Calculated properties

MACE-MPA-0 (machine-learned potential) run on hexagonal ZrCu2Si (space group P63/mmc) finished: volume per atom = 14.8 A^3/atom